First-principles data

Within rSCAN, tetragonal V4PdZn (space group P4/mmm, tetragonal) (constrained to the V4NiZn lattice) is found to have a DOS within ~0.2 eV of EF of 0.902 states/eV per atom. Within LDA+SOC, trigonal Ge3S2Se2Te2 (space group P3m1, trigonal) (constrained to the Sn3S2Se2Te2 lattice) is found to have a DOS within ~0.2 eV of EF of 0.494 states/eV per atom. MnPt2Ga (space group Fm-3m) was studied in rSCAN, where its DOS within ~0.2 eV of EF equals 0.451 states/eV per atom, its ⟨vF⟩ equals 7.480 10⁵ m/s, its spin polarization around the Fermi energy equals -17.85 % and its largest local magnetic moment (spin contribution) equals 4.025 Bohr magnetons. orthorhombic NbCoMo4 (space group Cmm2, orthorhombic) ((001) in-plane biaxial strain of +2.4%) was studied in PBEsol, where its DOS within ~0.2 eV of EF equals 0.760 states/eV per atom, its E(ε) − E(0) equals 19.59 meV/atom and its mean biaxial stress (tension positive) equals 8.441 GPa.